Simulation summary

Compound & Symmetry & System & Method & Remark & Result \\
\hline
(110) surface of NiF2 & - & reaction Ni* + F* + CH3OH(g) → Ni(OCH3)* + HF(g) at a top Ni atom (originally bonded to 5 F), 1.20 nm² cell & rev-vdW-DF2//r2SCAN+rVV10 & not checked against measurements & reaction energy of the ligand uptake step -0.23 eV \\
amorphous InGaZnO4 surface with 6.9 OH groups per nm² & - & band of the antisymmetric deformation of CH3 bonded to Al (4 modes per cell) at the reacting site after the step O-H* + AlMe3 → O-AlMe2* + CH4, 1.2 nm² cell & r2SCAN+rVV10 & such values missed their lab check in r2SCAN+rVV10; one small patch, and a learned potential made the glass; the product may have lower forms & lowest harmonic frequency in the band 1433 cm⁻¹; harmonic frequency ω of the band's highest-frequency mode 1459 cm⁻¹ \\
SiH2I2 adsorbate on Si-terminated Mo3Si(110) bearing 8.9 Cl atoms nm⁻² & - & 1.35 nm² cell & rev-vdW-DF2 & this method missed its lab check on clean surfaces; it may split as it lands; an adsorbed state may be short-lived; it binds differently on the clean surface & E_ads − E_ads(clean surface), positive if weaker 1.47 eV \\
HfO2 & Pca21 & F on O's site next to Zr on Hf's site, charge 0, spin 1/2, on the O site with 3 Hf at a mean 2.10 Å, about C1 symmetry, nucleus: Zr with 6 O at 2.10 to 2.38 Å and 1 F at 2.21 Å, part of the defect and with the most spin & DD-PBE0 on HSE06 geometries & not checked against measurements; the electron may be partly the host's own & e²qQ/h (⁹¹Zr) 25.2 MHz \\
(101) face of α-cristobalite (SiO2) bearing 4.9 single silanols (≡Si–OH) per square nanometre & - & reaction O-H* + Ge(OEt)4 → O-Ge(OEt)3* + EtOH (first ligand exchange), 1.63 nm² cell & rev-vdW-DF2//r2SCAN+rVV10 & not checked against measurements & reactant E_ad (negative for exothermic adsorption) -1.25 eV; reaction energy from separated reactants to separated products -0.79 eV; reaction energy from separated reactants to separated products at the most favorable site found -0.91 eV \\
(10-10) surface of LaCl3 & - & top La atom (originally bonded to 8 Cl) carrying 3 NMe2 (the surface has 3 Cl fewer), 1.96 nm² cell & r2SCAN+rVV10 & a state may be metastable & Bader charge of the La atom 2.07 e; Σq_Bader over the ligands -1.72 e; outward shift of the La atom 0.67 angstrom; d_min(La–surface) 2.95 angstrom; number of surface atoms still bonded to the La atom 4 \\
isolated Ru adatom on single-layer MoTe2 & - & - & transition-state theory on PBEsol with r2SCAN+rVV10's prefactor & the same calculation in r2SCAN+rVV10 missed its lab check on barriers; the adatom is metastable, as it's lower once it enters or rearranges the surface & adatom hop rate per path along the easy diffusion direction at 25 °C 1.4e-05 s⁻¹; adatom hop rate per path along the easy diffusion direction at 100 °C 0.050 s⁻¹; adatom hop rate per path along the easy diffusion direction at 250 °C 550 s⁻¹; adatom hop rate per path along the easy diffusion direction at 400 °C 98000 s⁻¹ \\
near-interface Ge vacancy, SiO2 on relaxed (001) Si0.25Ge0.75 & - & 6.1 Å into the Si0.25Ge0.75 from interface 2, at a site bonded to 3 Ge + 1 Si & hybrid DFT (HSE06) & one site in one model & spin-only total magnetic moment of the supercell, charge state -4 0.00 μ_B; d_min(Ge–Ge) across the vacancy, q = -4 3.05 angstrom \\
CoSi & P2_13, cubic & H bound to the Co vacancy & RPBE on rescaled r2SCAN geometries & not checked against measurements & log10 of the vacancy concentration per host atom required to trap 50% of the H at 100 °C -4.3; log10 of the vacancy concentration per host atom required to trap 50% of the H at 400 °C -2.8; log10 of the vacancy concentration per host atom required to trap 50% of the H at 800 °C -2.1 \\
amorphous In-Ga-Zn oxide (In:Ga:Zn = 5:1:6) & - & Zn atom (with a share of the trapped electrons; neighbours O at 1.93, 1.95 and 2.40 Å; nearest metal Ga at 2.42 Å; 1.56 Å from the defect) at an O vacancy with one H 2.0 Å away (charge -1; as H on metal; the missing O was bonded to 1 In, 1 Ga and 1 Zn; the metals nearest to the vacant site are Zn at 1.6 Å, Ga at 1.7 Å, In at 2.3 Å, Zn at 3.4 Å and In at 3.4 Å) & DFT (r2SCAN) & such values missed their lab check; a learned potential made the glass; it may ionize in a larger cell; metals trap two of the electrons, and in HSE06 such forms are almost never as stable as charge +1 & ⁶⁷Zn quadrupole coupling C_Q (eQV_zz/h) 32.9 MHz; EFG asymmetry parameter η 0.36 \\
cubic ZnS (F-43m) with Cl on 3.12% of the S sites (8.0×10²⁰ cm⁻³) & - & periodic array of neutral dopants, at the undoped r2SCAN lattice, site symmetry -43m & DFT (r2SCAN) & not checked against measurements & interatomic distance from Cl averaged over its first nearest neighbors (1NN) 2.543 angstrom; off-site displacement of the chlorine atom 0.00 angstrom; avg. NN bond length of the replaced host atom (undoped) 2.334 angstrom \\
Ga dangling bond with three N back-bonds plus an added Cl atom near the interface between SiO2 and the polar faces of Al0.25Ga0.75N & - & 0.5 Å into the Al0.25Ga0.75N from interface 1, the metal face, (0001), of Al0.25Ga0.75N against SiO2 & DFT (r2SCAN) & one site in one model; shallow levels aren't counted; a lower structure may be missing; the passivant also bonds to other atoms & q (E_VBM ≤ E_F ≤ E_CBM, Al0.25Ga0.75N) 0.00 e \\